DFT results

1. orthorhombic zirconium tantalum chromium oxide ZrTaCr₂O₈ (#65), neutral chromium vacancy, 24-atom cell: DFT (PBEsol) density of states within about 0.4 eV of the Fermi level 0.261 states/eV per atom, spin polarisation near the Fermi level 96.21 %, net spin moment of the cell 4 μB, largest spin moment on one atom 1.917 μB
2. Ba2Sr2Ga12Al3In (I4mm): DFT (r2SCAN) volume 22.4 Å³ per atom
3. Ni2Mo3O8 (P63mc), Nb substituting for Mo, 1 in 6: PBEsol+DMFT largest lasting moment of a d shell in the paramagnet 1.899 μB, largest instantaneous moment of a d shell 1.935 μB
4. tetragonal Zn₂SnGeAs₄ (#82): SevenNet-0 (machine-learned potential) elastic constant C44 18.73 GPa, Poisson's ratio (Hill average) 0.369, longitudinal speed of sound in a polycrystal 3.726 km/s, transverse speed of sound in a polycrystal 1.698 km/s, elastic Debye temperature 195.2 K
5. In6TeSeF14 (Cm): rev-vdW-DF2 mean distance from Se to its 3 nearest neighbours 2.619 Å, mean distance from Te to its 3 nearest neighbours 2.796 Å
6. monoclinic titanium aluminum carbide Ti₃AlC (#12), gold substituting for titanium, 1 in 21: hybrid DFT (HSE06) density of states within about 0.4 eV of the Fermi level 0.450 states/eV per atom
7. monoclinic intermetallic Mg₂CuPt₁₁Ga₂ (#8), far pair: PET-OMat-S (machine-learned potential) interaction energy of the pair (negative for attraction) -0.165 eV
8. BiAsS3 (Pnma), (010) surface, 7.5 Å film: DFT (PBEsol) mean distance to the nearest neighbour 2.351 Å, distance between the film's outermost nuclei 5.908 Å, shortest distance between two atoms 2.213 Å
9. triclinic Sc₆P₂Te₃S (#2), nitrogen substituting for phosphorus, 1 in 6: DFT-LDA density of states within about 0.4 eV of the Fermi level 0.450 states/eV per atom
10. tetragonal intermetallic V₂Sn(110) (#139), 11.4 Å film: hybrid DFT (HSE06) work function 4.40 eV
11. hexagonal zirconium ruthenium aluminum carbide Zr₄RuAlC₂ (#187): DFT (PBEsol) density of states within about 0.2 eV of the Fermi level 0.616 states/eV per atom, shear modulus (Hill average) 85.48 GPa, Young's modulus (Hill average) 216.3 GPa, elastic constant C11 276.0 GPa, elastic constant C12 76.53 GPa, elastic constant C13 104.2 GPa
12. monoclinic intermetallic TaAg₂Pt₂ (#8): optB86b-vdW formation energy -0.25 eV per atom
13. rhombohedral HfSeH₂ (#160): DFT (r2SCAN) volume 12.0 Å³ per atom
14. LaPtGe3 (I4mm), (100) surface, 9.0 Å film: hybrid DFT (HSE06) (remark: doubtful) density of states within about 0.2 eV of the Fermi level 0.207 states/eV per atom
15. ZrS2I2, Te substituting for S (site 2 of 2) in a sheet, 1 in 12: hybrid DFT (HSE06) substitution energy 0.72 eV
16. monoclinic intermetallic Y₄RhNi(001) (#15), 7.6 Å film: DFT (r2SCAN) mean distance to the nearest neighbour 2.732 Å, distance between the film's outermost nuclei 5.671 Å, shortest distance between two atoms 2.595 Å
17. Hf3Zr2CN4 (C2/m), neutral N interstitial, 30-atom cell, from the pure elements: hybrid DFT (HSE06) (remark: doubtful: it includes the strain energy of another functional's geometry) formation energy 3.47 eV
18. hexagonal barium hafnium nitride BaHf₃N₄ (#194), chlorine substituting for nitrogen (3-fold site), 1 in 24: mBEEF (remark: doubtful: it includes the strain energy of another functional's geometry) substitution energy 1.98 eV
19. pyrite-type SiN₂, niobium substituting for silicon, 1 in 16: DD-PBE0 calculated gap between filled and empty levels 2.047 eV, net spin moment of the cell 1 μB, largest spin moment on one atom 0.765 μB
20. tetragonal calcium cobalt silicide CaCoSi(100) (#129), 13.5 Å film: PET-OMat-S (machine-learned potential) surface energy 1.07 J/m²
21. rhombohedral titanium carbide Ti₈C₅ (#166), rhodium substituting for titanium (3-fold site), 1 in 16: MS1 (remark: doubtful: it includes the strain energy of another functional's geometry) substitution energy 1.09 eV
22. NbIr (Pmma), Mo substituting for Nb (site 2 of 2), 1 in 12: r2SCAN+SOC (remark: doubtful: it includes the strain energy of another functional's geometry) substitution energy 0.45 eV
23. rhombohedral Sc₈C₃Se₃O (#166), neutral oxygen self-interstitial, 30-atom cell, from the pure elements: DFT-LDA (remark: doubtful: it includes the strain energy of another functional's geometry) formation energy -5.97 eV
24. trigonal magnesium scandium tin oxide MgSc₂SnO₆(101̄0) (#164), 5.8 Å film: DFT (PBEsol) electron affinity 4.13 eV
25. tetragonal titanium telluride TiTe₄(110) (#124), 9.1 Å film: DFT (r2SCAN) mean distance to the nearest neighbour 2.778 Å, distance between the film's outermost nuclei 8.569 Å, shortest distance between two atoms 2.710 Å
26. HgAuCu4Sb2S8 (Amm2): hybrid DFT (HSE06) (remark: doubtful: it includes the strain energy of another functional's geometry) formation energy -0.17 eV per atom
27. L21 TiFe₂Al, neutral aluminum antisite on the iron site, 32-atom cell: mTASK (remark: doubtful) density of states within about 0.4 eV of the Fermi level 0.729 states/eV per atom, spin polarisation near the Fermi level -42.23 %, net spin moment of the cell 25.29 μB, largest spin moment on one atom 2.389 μB
28. Tl2MnGeCl6 (R-3): DFT (r2SCAN) (remark: not the ground state) largest spin moment on one atom 4.522 μB
29. monoclinic indium gallium vanadium oxide InGaV₂O₈ (#3): B1WC (remark: doubtful: it includes the strain energy of another functional's geometry) energy of mixing from InVO4 and GaVO4 in the P2/c structure 14.96 meV/atom
30. Ta5WAs6 (Amm2): DFT (r2SCAN) density of states within about 0.4 eV of the Fermi level 0.468 states/eV per atom, energy of mixing from WAs and TaAs in the Cmcm structure -9.559 meV/atom
31. Co4NiCu3 (R-3m), neutral Co vacancy (next to 6 Co, 4 Cu and 2 Ni), 32-atom cell: DFT (PBEsol) density of states within about 0.4 eV of the Fermi level 1.103 states/eV per atom, spin polarisation near the Fermi level -66.23 %, net spin moment of the cell 26.17 μB, largest spin moment on one atom 1.676 μB
32. cubic titanium antimonide Ti₃Sb(111) (#221), 11.8 Å film: DFT (PBEsol) mean distance to the nearest neighbour 2.788 Å, distance between the film's outermost nuclei 10.01 Å, shortest distance between two atoms 2.736 Å